Simulation summary

r2SCAN+rVV10 predicts that a neutral As-on-In antisite defect (As$_{\mathrm{In}}$) (site 2 of 4) in ordered In$_{0.5}$Ga$_{0.5}$P$_{0.25}$As$_{0.75}$ (Pm, #6) (32 atoms per supercell) has a theoretical HOMO-LUMO gap of 0.000 eV. DFT-PBEsol gives a neutral vacant Mg site (Va$_{\mathrm{Mg}}$) in Cd2 Mg1 S1 Se2 (Immm, #71) (30-atom host supercell, chemical potentials taken from the elemental phases) a formation energy of 3.8 eV. DFT (r2SCAN) predicts that AsSe (arsenic monoselenide) (Fm-3m, #225) has a theoretical bandgap energy of 0.0 eV. Experimentally, AsSe (amorphous) has an optical gap of 1.55 eV (298 K, glass; edge at 15% transmission, 0.178 cm thick (absorption about 8 cm-1), optical transmission). DFT-PBEsol gives potassium barium bismuth oxide (KBa$_2$BiO$_5$) (Immm, #71) a compression modulus of 75 GPa. hybrid DFT (HSE06) gives stannite CuZn2InS4 (I-42m) an E$_{form}$ of -0.8 eV per atom. vdW-DF3-opt1 gives Si-site Ge (Ge$_{\mathrm{Si}}$) (next to 5 Si, 4 V and 1 W) in vanadium tungsten molybdenum silicide (VW$_2$MoSi$_8$) (P4/mmm, #123) (1 in every 32 substituted) a substitution energy of 0.5 eV. r2SCAN+SOC predicts that the (111) surface of Ca-Rh compound Ca$_8$Rh (Fm-3m, #225) (6.4 Å thick film) has a surface energy per unit area of 0.4 J/m2. hybrid DFT (HSE06) gives Sb-site Ge (Ge$_{\mathrm{Sb}}$) in gold tin antimonide (AuSnSb) (P2$_1$3, #198) (1 in every 8 substituted) a substitution energy of 0.5 eV. HISS gives strontium gold copper silicide (SrAuCuSi$_2$) (I-4m2, #119) a density of states within about 0.4 eV of the Fermi energy of 0.248 states/eV per atom. DFT (r2SCAN) predicts that the Y-Sc-Pd compound YSc$_4$Pd$_5$ (P4/mmm, #123) has a density of states within about 0.4 eV of the Fermi energy of 0.614 states/eV per atom. HISS predicts that Ge-site Al (Al$_{\mathrm{Ge}}$) in strontium lanthanum gold germanide (SrLaAuGe) (F-43m, #216) (1 in every 8 substituted) has a density of states within about 0.4 eV of the Fermi energy of 0.205 states/eV per atom. hybrid DFT (HSE06) predicts that the Au-Cu-Sn-Bi compound Au$_2$Cu$_4$Sn$_5$Bi (P3m1, #156) has a density of states within about 0.4 eV of the Fermi energy of 0.314 states/eV per atom. DFT (LDA) predicts that orthorhombic magnesium tin nitride (remark: doubtful: it includes the strain energy of another functional's geometry) has an E$_{form}$ of -0.8 eV per atom. DFT-PBEsol predicts that a (010) film of InSn5 (about 14 Å thick ({110} on the underlying tetragonal axes)) has a density of states within about 0.2 eV of the Fermi energy of 0.494 states/eV per atom. DFT-PBEsol gives the (100) surface of Ni4GeSi (Pmn21) (5.6 Å film) a nearest-neighbor distance averaged over all atoms of 2.314 angstrom, a z$_{max}$ − z$_{min}$ of the slab's atomic positions of 4.128 angstrom and a minimum interatomic distance of 2.244 angstrom. DFT (r2SCAN) gives the Mg-Sc compound Mg$_5$Sc$_4$ (I4/mmm, #139) a cell volume per atom of 24 Å³/atom. hybrid DFT (HSE06) predicts that a neutral vacant O site (Va$_{\mathrm{O}}$) (site 2 of 3) in Ge1 O8 Ti3 (Cmmm, #65) (24 atoms per supercell) has a theoretical largest energy gap near the Fermi level of 3.051 eV and a theoretical HOMO-LUMO gap of 0.184 eV. LC-ωPBE gives Se substituting for S in Ag2HgSnS2Te2 (C2) (1 in 8) a theoretical largest energy gap near the Fermi level of 5.031 eV and a theoretical HOMO-LUMO gap of 5.031 eV. N12-SX gives the (100) surface of Cs2MgCl4 (I4/mmm) (12.6 Å film) an ionisation energy of 6.5 eV. optB88-vdW predicts that the Zr-Ti-Pt compound ZrTi$_2$Pt$_9$ (P4/mmm, #123) (remark: doubtful: the average over energy may be far from the value at the Fermi level itself, and can even change the other way) has a density of states within about 0.4 eV of the Fermi energy of 0.597 states/eV per atom. hybrid DFT (HSE06) predicts that Ta-site Hf (Hf$_{\mathrm{Ta}}$) in tantalum zinc nitride (Ta$_3$Zn$_2$N) (P4$_1$32, #213) (1 in every 12 substituted) has a theoretical HOMO-LUMO gap of 0.000 eV. DFT-PBEsol gives the Hf-Ta-Mo-Nb compound Hf$_2$TaMoNb$_2$ (Imma, #74) a density of states within about 0.4 eV of the Fermi energy of 1.281 states/eV per atom and an energy relative to the composition-weighted average of HfTaNb and HfMoNb in their P4/nmm forms of 15.95 meV/atom. r2SCAN+D3(BJ)-ATM predicts that calcium platinum rhodium germanide (Ca$_3$Pt$_2$Rh$_2$Ge$_4$) (Immm, #71) has a density of states within about 0.4 eV of the Fermi energy of 0.376 states/eV per atom. DFT-PBEsol predicts that Al-site Sn (Sn$_{\mathrm{Al}}$) (site 2 of 2) in potassium aluminum sulfide (KAlS$_2$) (C2, #5) (1 in every 8 substituted) has a cell spin magnetic moment of 1 μB and a highest spin magnetic moment among all atomic sites of 0.173 μB.